crystal, space group, case, theory, remark, result
amorphous SiO₂ surface with an OH density of 4.1 nm⁻², -, "RuO4 adsorbed on a full inhibitor layer of acetic acid (bound by AcOH + OH* → C2H3O2* + H2O; 3.4 per nm²), less one molecule per cell,, 1.45 nm² cell", transition-state theory on HSE06-D3(BJ)//r2SCAN+rVV10, not checked against measurements; one patch of a glass that a learned potential made; the slab has a lower form; with estimated vibrations, Arrhenius activation energy of molecular desorption at 250 °C 0.43 eV; log10(k_des/s⁻¹) for molecular desorption at 150 °C 10.3; log10(k_des/s⁻¹) for molecular desorption at 250 °C 11.3; log10(k_des/s⁻¹) for molecular desorption at 350 °C 11.9
"loss of one I atom from adsorbed MoOI to the Mo(110) surface, leaving MoO* and I*", -, -, harmonic transition-state theory on RPBE//rev-vdW-DF2, -, "base-10 logarithm of the forward reaction rate constant in s⁻¹ at 200 °C 9.4; base-10 logarithm of the forward reaction rate constant in s⁻¹ at 300 °C 10.0; base-10 logarithm of the forward reaction rate constant in s⁻¹ at 400 °C 10.3; log10 kb (s⁻¹ per site, unit coverages) at 300 °C 11.8"
aqueous cleavage of the In-O bond of [In(OH)3-OSi(OH)3]⁻ (a cluster model of a silicate of In) by HF with H3O⁺, -, "3 further explicit waters, etchant at 1 mol/L, its parts already together, a path on which the metal first binds the new group", r2SCAN-D4/SMD//B3LYP-D4, "this method missed its lab check; the metal has fewer neighbors than in many solids, so may react far more easily than its film; the metal may hold too few waters; ωB97M-V's barriers on metals are below measured ones; forms with a further bridge, which can be much lower, were left out", Gibbs free energy barrier at 25 °C (largest rise from the reactants or any preceding minimum) 34.0 kJ mol⁻¹; log10 of the Eyring rate constant per bond (s⁻¹) at 25 °C and 1 M preassociated etchant 6.8
reaction Al(CH3)2(Cp)* → Al(CH3)2* + (Cp)* on Al-terminated Al3Ta(110), -, -, harmonic transition-state theory on RPBE//rev-vdW-DF2, "the barrier may be far too high, as the path may not begin at the reactant's lowest pose", "base-10 logarithm of the forward reaction rate constant in s⁻¹ at 200 °C 10.3; base-10 logarithm of the forward reaction rate constant in s⁻¹ at 300 °C 10.9; base-10 logarithm of the forward reaction rate constant in s⁻¹ at 400 °C 11.3; log10 kb (s⁻¹ per site, unit coverages) at 300 °C 7.5; log10 of the reactive sticking coefficient at 300 °C -7.4"
a-InGaZnO (In:Ga:Zn = 2:1:1), -, "In atom (with a share of the trapped electrons; neighbours O at 2.11, 2.12 and 2.21 Å; nearest metal Zn at 2.66 Å; 4.05 Å from the defect) at interstitial H (charge -1; as a hydroxyl; nearest metals Zn at 2.5 Å, Zn at 2.6 Å, In at 2.6 Å, In at 2.8 Å and Ga at 2.8 Å)", LAK on r2SCAN geometries, "such values missed their lab check, which had only other elements; a learned potential made the glass; metals trap two of the electrons, and in HSE06 such forms are almost never as stable as charge +1; includes a lasting rearrangement of the glass; the sign means little, as η is near 1", nuclear quadrupole interaction constant C_Q(¹¹⁵In) 320 MHz; quadrupolar asymmetry parameter ηQ 0.96
W(110) (clean surface), -, "reaction IMe → C5H7N2* + H* (by C-H scission; IMe = 1,3-dimethylimidazol-2-ylidene), 1.13 nm² cell", rev-vdW-DF2//r2SCAN+rVV10, r2SCAN+rVV10 missed its lab check on barriers, "activation energy from the adsorbed state 1.02 eV; transition-state level, with the zero of energy at the separated reactants -2.61 eV"
silicon, -, "antimony at a substitutional site adjacent to a lattice vacancy, charge -2, spin 1/2, about D3d symmetry, nucleus: Si with 4 Si at 2.36 Å, 3.84 Å from the atom with the most spin, mean of 6 alike", DD-PBE0 on HSE06 geometries, probably depends on the cell's size; sensitive to the k-mesh, site spin magnetisation (Voronoi-cell integration) 0.002 electrons
zincblende silicon carbide, -, "beryllium-on-carbon substitution, charge +4, Be relaxed off the site, like an interstitial beside a vacancy, no free-carrier scattering, 1e20 defects/cm³", PBEsol (partly with r2SCAN force constants) + T-matrix and Boltzmann transport, "the same calculation in r2SCAN missed its lab check on dopants that give free carriers; the defect's scattering is probably a little low; from a small supercell, whose images affect the defect strongly", ⟨τph-def⁻¹⟩ at 2 THz (IFC perturbation only) 0.39 ns⁻¹; ⟨τph-def⁻¹⟩ at 3 THz (IFC perturbation only) 2.6 ns⁻¹; ⟨τph-def⁻¹⟩ at 4 THz (IFC perturbation only) 14 ns⁻¹; ⟨τph-def⁻¹⟩ at 6 THz (IFC perturbation only) 280 ns⁻¹; ⟨τph-def⁻¹⟩ at 8 THz (IFC perturbation only) 140 ns⁻¹; ⟨τph-def⁻¹⟩ at 12 THz (IFC perturbation only) 160 ns⁻¹
initially unpassivated copper (110) surface with chlorine adsorbed to an areal density of 16.7 atoms/nm², -, "removal of one surface atom as Cu(g), 0.72 nm² cell", rev-vdW-DF2//r2SCAN+rVV10, "not checked against measurements; a rebuilt layer, which a real surface needn't reach; an upper bound", "removal energy of the most easily removed site found, with surface species providing any ligands 3.54 eV"
rutile TiO2 with 2 Y for Ti and 1 O vacancy in 8 formula units, -, "lowest arrangement found, stress-free, space group Imm2", DFT-PBEsol, not checked against measurements, "lowest zone-centre optical mode frequency (23-atom cell, LO–TO splitting neglected) 48 cm-1; frequency of the hardest optical Γ mode in the 23-atom cell with no LO-TO correction 809 cm-1"
gaseous PtH2⁺, -, "doublet, cation of: platinum dihydride", ωB97X-D3(BJ), -, harmonic wave number ν̃ of vibration 1 of 3 in order of increasing energy 767 cm-1; harmonic wave number ν̃ of vibration 2 of 3 in order of increasing energy 2459 cm-1; harmonic wave number ν̃ of vibration 3 of 3 in order of increasing energy 2490 cm-1
gas-phase ion-pair formation e⁻ + Ru(OMe)2 → Ru(OMe)⁺ + OCH3⁻ + e⁻, -, -, CCSD(T)//ωB97X-D3(BJ), not checked against measurements, thermochemical reaction threshold ΔE(0 K) 9.34 eV
"slab model of the tetragonal HfO₂ (110) surface (P42/nmc, free-standing, 8 cation layers)", -, "indexed on a 3.6 × 3.6 × 5.2 Å cell, in-plane lattice relaxed, with areas as cut, bare", HSE06 on r2SCAN+rVV10 geometries, not checked against measurements; the k-mesh can miss a band edge, average bulk-based EA of the two surfaces 2.87 eV
gaseous WHCl5, -, -, ωB97X-D3(BJ), -, dipole moment 0.90 D
rutile TiO2 with 2 Ga for Ti and 1 O vacancy in 8 formula units, -, "lowest arrangement found, (001) film at +2% biaxial strain, space group P1, the ideal rutile cell's axes a ≤ b, single domain at 0 K and fixed strain", DFT-PBEsol, "the same calculation in r2SCAN+rVV10 missed its lab check; the cell is polar, so this may be a frozen ferroelectric's response; undoped rutile TiO2 comes out much too soft", average static dielectric constant 87.3; total (electronic + ionic) out-of-plane dielectric constant 55.0; static dielectric constant ε0 in the a direction 78.3; static relative permittivity along the b axis 128; static dielectric tensor component εcc 55.1
gas-phase reaction GeCl4 + H2S → GeCl3(SH) + HCl, -, -, PBE0-D3(BJ), not checked against measurements, enthalpy of reaction at 298 K 11.1 kJ mol⁻¹; ΔS_rxn at 298 K and 1 bar 16 J/(mol K)
InGaZnO₄ in the amorphous state, -, "O atom (bonded to 1 In and 3 Zn; 3.14 Å from the defect) at interstitial H (charge -1; as H on metal; nearest metals Zn at 1.6 Å, Zn at 1.8 Å, In at 2.7 Å, In at 2.7 Å and Zn at 3.2 Å)", DFT-r2SCAN, "not checked against measurements; a learned potential made the glass; usually not the lowest form at this charge; includes a lasting rearrangement of the glass; without the cell's charged background, about 0.2 eV higher per unit of positive charge; with the core hole its sign may differ", "O 1s binding energy shift in the initial-state approximation, relative to the O mean in the pristine film -0.03 eV; O 1s binding energy shift in the initial-state approximation, relative to the same atom without the defect 0.21 eV"
the gas-phase ion-pair formation e⁻ + BMe2(NMe2) → BMe2⁺ + NMe2⁻ + e⁻, -, -, ωB97M-V//ωB97X-D3(BJ), not checked against measurements, thermochemical reaction threshold ΔE(0 K) 10.71 eV
surface decomposition of SiClOCH(CH₃)₂* to SiOCH(CH₃)₂* + Cl* on the Si termination of TiSi₂(111) in the C54 phase, -, -, r2SCAN+rVV10//rev-vdW-DF2, not checked against measurements, "reaction energy E_rxn, non-interacting separate adsorbates 0.34 eV"
gas-phase dissociative ionization e⁻ + GeH(NMe2)2 → Ge(NMe2)2⁺ + H + 2 e⁻, -, -, PBE0-D3(BJ)//ωB97X-D3(BJ), not checked against measurements, thermochemical reaction threshold ΔE(0 K) 8.55 eV
gas-phase reaction SiBr₄ + HI → SiBr₃I + HBr, -, -, PW6B95-D3(BJ)//ωB97X-D3(BJ), -, ΔH_rxn at 298 K 9.4 kJ mol⁻¹
gas-phase reaction CH3NHCH2CH2N(CH3)CH3 → CH3N(CH3)CHCH2 + CH3NH2, -, -, RPBE//PBE0-D3(BJ), the same calculation in ωB97M-V missed its lab check on main-group barriers, "one-step enthalpy of activation, 298 K 246.1 kJ mol⁻¹"
reaction Ru(acac)2(CO)2* → Ru(CH3C(O)CHC(CH2)O)(acac)(CO)2* + H* on Ru(0001) precovered with 1.3 acac per nm², -, "1.59 nm² cell, acac: acetylacetonate", optB88-vdW//rev-vdW-DF2, "the same calculation in rev-vdW-DF2 missed its lab check on clean surfaces' barriers; the barrier may be too high, as the path starts above the reactants' lowest state", "ETS − EIS, with the adsorbed reactant as initial state 0.57 eV; transition-state destabilization relative to the clean surface, both energies referenced to the gas (positive = less stable) 0.31 eV"
gaseous PdBr2, -, name: palladium dibromide, B2GP-PLYP-D3(BJ)//ωB97X-D3(BJ), -, "singlet–triplet splitting ΔEST (triplet minus singlet, no ZPE) 0.36 eV"
gaseous VO(OMe)3⁻, -, "doublet, anion of: trimethoxooxovanadium", ωB97X-D3(BJ), -, minimum center–ligand bond length r(V–O) 1.605 Å; largest V–O separation between centre and ligand 1.880 Å; smallest O–V–O valence angle 98 deg; ∠(O–V–O)_max 118 deg
aluminum, Fm3̄m, "interstitial N-N pair, 108-site supercell", PBEsol on rescaled r2SCAN geometries, "not checked against measurements; takes r2SCAN's k-mesh correction, which is too large for this functional; the interaction reaches far, so further shells and periodic images may matter; only an order of magnitude, with no vibrational entropy", "log₁₀ Keq for the pairing reaction X + Y ⇌ XY at 100 °C (dilute limit, concentrations normalized per host atom) 4.7; log₁₀ Keq for the pairing reaction X + Y ⇌ XY at 400 °C (dilute limit, concentrations normalized per host atom) 2.9"
interstitial hydrogen in amorphous indium gallium zinc oxide (In:Ga:Zn = 3:1:2), -, mean over sites, HISS, "a learned potential made the glass; not checked against measurements; some of its traps are shallow in r2SCAN, and may ionise in a larger cell", hydride-to-hydroxyl conversion energy at charge -1 with two electrons trapped beside the OH -0.02 eV
atomic O adsorbate on a bare amorphous Al₂O₃ slab, -, coverage 0.90 per nm², r2SCAN+rVV10, "one small patch, and a learned potential made the glass", E_def(surface) 0.66 eV; interaction energy of the strained adsorbate and surface in the distortion/interaction analysis -2.94 eV; change in nonlocal dispersion energy on adsorption -0.05 eV; ZPE change on adsorption 0.08 eV; highest adsorbate harmonic frequency 923 cm-1
one Sb atom on defect-free freestanding single-layer 1H-MoS₂, -, at the transition state for passing through, r2SCAN+rVV10, -, vertical distance from the sheet midplane 0.29 Å; Bader partial charge of antimony 0.75 e; Hirshfeld-partitioned spin magnetization on Sb 0.04 Bohr magnetons; spin moment of the whole cell (N↑ − N↓) 1 Bohr magnetons; minimum Sb–S separation 2.35 Å; minimum Sb–Mo separation 2.49 Å
"aqueous conversion of [Sn(C6H5N3)(OH)(H2O)2]⁺ (seesaw, singlet, ligand bound by 1 ring N, protonated at ring N) to [Sn(C6H5N3)(OH)(H2O)]⁺ (trigonal pyramidal, singlet, ligand bound by 1 ring N, protonated at ring N)", -, "balanced by liquid water; ligand, in any protonation state: benzotriazole", ωB97M-V/SMD//B3LYP-D4 with 12 explicit outer waters and a learned potential's vibrations, not checked against measurements; unsure by about 10 kJ/mol, standard Gibbs energy change at 25 °C 9.0 kJ mol⁻¹
gaseous MnOCl, -, name: chlorooxomanganese, ωB97X-D3(BJ), -, Mn–O distance 1.777 Å; Mn–Cl distance 2.186 Å; ∠Cl–Mn–O 180 deg
reaction MoF₄(OH)(g) + e⁻ → MoF₄⁺(g) + OH⁻(g) + e⁻, -, -, B2GP-PLYP-D3(BJ)//ωB97X-D3(BJ), not checked against measurements, thermochemical reaction threshold ΔE(0 K) 11.12 eV